First-principles data

We ran PBEsol on vacancy-mediated Ni diffusion on the Ta sublattice in rock-salt tantalum carbide (Fm-3m) (path: the lowest for long-range travel) (remark: a rival form or path lies close; not checked against measurements) and found that its volume of migration, defined as +∂Em/∂p is 6.8 Å^3, its lowest slope of migration energy vs. tensile biaxial strain in the (001) plane among hop orientations is -284 meV/%, its dE_m/dε for in-plane biaxial strain, (001) plane (ε > 0 in tension, max. over orientations) is -214 meV/%, its lower limit over orientations of the slope of hopping barrier versus tensile strain, uniaxial loading along [100] is -131 meV/% and its (∂Em/∂ε)_max over orientations, uniaxial stress along [100], tension positive is -71 meV/%.
When interstitial Zn (Zn_{i}) diffusion in CaF2 (calcium fluoride) (Fm-3m) (path: the lowest for long-range travel, charge +2) is calculated with HSE06 (remark: a rival form or path lies close; not checked against measurements), the volume of migration, defined as +∂Em/∂p is 11.9 Å^3, the lowest slope of migration energy vs. tensile biaxial strain in the (001) plane among hop orientations is -112 meV/%, the dE_m/dε for in-plane biaxial strain, (001) plane (ε > 0 in tension, max. over orientations) is -81 meV/%, the lower limit over orientations of the slope of hopping barrier versus tensile strain, uniaxial loading along [110] is -51 meV/% and the (∂Em/∂ε)_max over orientations, uniaxial stress along [110], tension positive is 9 meV/%.
When In migration by the vacancy mechanism in Nb (Im-3m) (path: the lowest for long-range travel, on Nb's site, paired with a vacancy of Nb) is calculated with r2SCAN (remark: a rival form or path lies close; the same calculation in PBEsol missed its lab check), the volume of migration, defined as +∂Em/∂p is 0.0 Å^3, the lowest slope of migration energy vs. tensile biaxial strain in the (110) plane among hop orientations is -84 meV/%, the dE_m/dε for in-plane biaxial strain, (110) plane (ε > 0 in tension, max. over orientations) is 54 meV/%, the lower limit over orientations of the slope of hopping barrier versus tensile strain, uniaxial loading along [100] is -28 meV/% and the (∂Em/∂ε)_max over orientations, uniaxial stress along [100], tension positive is 14 meV/%.
When interstitial Ar (Ar_{i}) diffusion in rhombohedral perovskite lanthanum aluminate (path: the lowest for long-range travel, charge 0) is calculated with PBEsol (remark: rough, as the host's stress is far from linear; a rival form or path lies close; not checked against measurements), the volume of migration, defined as +∂Em/∂p is 3.1 Å^3, the ∂Em/∂ε_biax in the (001) plane, tensile strain positive is -122 meV/%, the lower limit over orientations of the slope of hopping barrier versus tensile strain, uniaxial loading along [100] is -197 meV/% and the (∂Em/∂ε)_max over orientations, uniaxial stress along [100], tension positive is 125 meV/%.
We ran PBEsol on vacancy-mediated Ge diffusion on the Ta sublattice in alpha-tantalum (path: the lowest for long-range travel) (remark: this method missed its lab check) and found that its volume of migration, defined as +∂Em/∂p is 0.4 Å^3, its lowest slope of migration energy vs. tensile biaxial strain in the (110) plane among hop orientations is -56 meV/%, its dE_m/dε for in-plane biaxial strain, (110) plane (ε > 0 in tension, max. over orientations) is 50 meV/%, its lower limit over orientations of the slope of hopping barrier versus tensile strain, uniaxial loading along [100] is -3 meV/% and its (∂Em/∂ε)_max over orientations, uniaxial stress along [100], tension positive is 2 meV/%.
We ran RPBE on Ga migration by the vacancy mechanism in hcp Co (P63/mmc) (path: the lowest for long-range travel, on Co's site, paired with a vacancy of Co) (remark: a rival form or path lies close; this method missed its lab check) and found that its volume of migration, defined as +∂Em/∂p is 1.8 Å^3, its ∂Em/∂ε_biax in the (001) plane, tensile strain positive is -57 meV/%, its lower limit over orientations of the slope of hopping barrier versus tensile strain, uniaxial loading along [100] is -44 meV/% and its (∂Em/∂ε)_max over orientations, uniaxial stress along [100], tension positive is 33 meV/%.
We ran HSE06 on interstitial Pd (Pd_{i}) diffusion in cubic scandium oxide (Ia-3) (path: the lowest for long-range travel, charge 0) (remark: a rival form or path lies close; not checked against measurements) and found that its volume of migration, defined as +∂Em/∂p is 4.0 Å^3, its lowest slope of migration energy vs. tensile biaxial strain in the (001) plane among hop orientations is -78 meV/%, its dE_m/dε for in-plane biaxial strain, (001) plane (ε > 0 in tension, max. over orientations) is -16 meV/%, its lower limit over orientations of the slope of hopping barrier versus tensile strain, uniaxial loading along [110] is -132 meV/% and its (∂Em/∂ε)_max over orientations, uniaxial stress along [110], tension positive is 73 meV/%.
When interstitial Hf (Hf_{i}) diffusion in InP (indium phosphide) (path: the lowest for long-range travel, charge +4) is calculated with PBEsol (remark: the same calculation in r2SCAN missed its lab check), the volume of migration, defined as +∂Em/∂p is 2.1 Å^3, the ∂Em/∂ε_biax in the (001) plane, tensile strain positive is -8 meV/%, the lower limit over orientations of the slope of hopping barrier versus tensile strain, uniaxial loading along [110] is -29 meV/% and the (∂Em/∂ε)_max over orientations, uniaxial stress along [110], tension positive is 21 meV/%.
We ran DD-r2SCAN on interstitial Ge (Ge_{i}) diffusion in cubic zinc sulfide (path: the lowest for long-range travel, charge 0) (remark: a rival form or path lies close; not checked against measurements) and found that its volume of migration, defined as +∂Em/∂p is -4.4 Å^3, its lowest slope of migration energy vs. tensile biaxial strain in the (001) plane among hop orientations is 6 meV/%, its dE_m/dε for in-plane biaxial strain, (001) plane (ε > 0 in tension, max. over orientations) is 40 meV/%, its lower limit over orientations of the slope of hopping barrier versus tensile strain, uniaxial loading along [110] is -32 meV/% and its (∂Em/∂ε)_max over orientations, uniaxial stress along [110], tension positive is 73 meV/%.
We ran PBEsol on vacancy-mediated Be diffusion on the Y sublattice in cubic yttrium oxide (Ia-3) (path: the lowest for long-range travel, charge -4) (remark: the pair may not be bound; a rival form or path lies close; not checked against measurements) and found that its volume of migration, defined as +∂Em/∂p is 2.5 Å^3, its lowest slope of migration energy vs. tensile biaxial strain in the (001) plane among hop orientations is -152 meV/%, its dE_m/dε for in-plane biaxial strain, (001) plane (ε > 0 in tension, max. over orientations) is 94 meV/%, its lower limit over orientations of the slope of hopping barrier versus tensile strain, uniaxial loading along [110] is -106 meV/% and its (∂Em/∂ε)_max over orientations, uniaxial stress along [110], tension positive is 51 meV/%.
When Cl migration by the interstitial mechanism in zinc-blende GaP (F-43m) (path: the lowest for long-range travel, charge -1) is calculated with PBEsol (remark: a rival form or path lies close; not checked against measurements), the volume of migration, defined as +∂Em/∂p is 0.8 Å^3, the lowest slope of migration energy vs. tensile biaxial strain in the (001) plane among hop orientations is -13 meV/%, the dE_m/dε for in-plane biaxial strain, (001) plane (ε > 0 in tension, max. over orientations) is 11 meV/%, the lower limit over orientations of the slope of hopping barrier versus tensile strain, uniaxial loading along [110] is -61 meV/% and the (∂Em/∂ε)_max over orientations, uniaxial stress along [110], tension positive is 48 meV/%.
We ran r2SCAN on vacancy-mediated Ca diffusion on the Al sublattice in θ-alumina (path: the lowest for long-range travel along one line, charge -4) (remark: depends on the cell's size; a rival form or path lies close; not checked against measurements) and found that its volume of migration, defined as +∂Em/∂p is 10.6 Å^3, its ∂Em/∂ε_biax in the (001) plane, tensile strain positive is -439 meV/% and its strain coefficient of the migration energy under uniaxial tension along [100] is -43 meV/%.